First-principles data

LDA run on Sc2Ga2Al in P4/mbm, neutral Al-on-Sc antisite, 30-atom cell finished: near-Fermi-level density of states (DOS, window half-width ≈ 0.4 eV) = 0.495 states/eV per atom
HISS run on orthorhombic intermetallic Y5Ga2Sn in Fmmm, indium incorporated on the tin sublattice (In_{Sn}), site fraction 1/4 finished: near-Fermi-level density of states (DOS, window half-width ≈ 0.4 eV) = 0.618 states/eV per atom
HSE06 run on TaRh5Ga4 in P4/mmm, Cd substituting for Ga (site 2 of 2), 1 in 16 finished: near-Fermi-level density of states (DOS, window half-width ≈ 0.4 eV) = 0.248 states/eV per atom
LDA run on monoclinic zirconium nickel silicide (Zr2Ni2Si3) in P2_1/m finished: near-Fermi-level density of states (DOS, window half-width ≈ 0.4 eV) = 0.471 states/eV per atom